Simulation summary

| Formula | System | Method | Remark | Result |
|---|---|---|---|---|
| W at the fcc Ir Σ5 (210)[001] symmetric tilt GB | one solute atom per 0.83 nm² | RPBE | the same calculation in r2SCAN missed its lab check | segregation energy at the most stable site, relative to a substitutional site in bulk Ir (negative = favorable segregation) -0.10 eV |
| Co at the Ir(111)/TiN(111) coincidence interface with Ti-terminated TiN | one solute atom per 1.02 nm², matched at 16:13 surface cells, rotated by 13.9°, TiN strained by 0.8% and 0.8% | r2SCAN meta-GGA | not checked against measurements; an idealized interface, with no sites tried inside the TiN | segregation energy at the most stable site, relative to a substitutional site in bulk Ir (negative = favorable segregation) -0.10 eV |
| P at the Ir(111)‖3C-SiC(111) coincidence interface, SiC being Si-terminated | substituting for Ir 2.8 Å from the interface plane, one solute atom per 0.77 nm², matched at 4:3 surface cells, rotated by 30°, SiC strained by 1.9% and 1.9% | r2SCAN meta-GGA | not checked against measurements; an idealized interface, with no sites tried inside the SiC | segregation energy ΔE_seg from a bulk Ir substitutional site (negative if bound) -0.44 eV |
| S at the coincidence interface of Ir(111) with Ta-terminated WC-type TaN(0001) | substituting on the most open Ir site, one solute atom per 1.02 nm², matched at 16:13 surface cells, rotated by 13.9°, TaN strained by 2.7% and 2.7% | r2SCAN meta-GGA | not checked against measurements; an idealized interface, with no sites tried inside the TaN | segregation energy ΔE_seg from a bulk Ir substitutional site (negative if bound) -0.96 eV |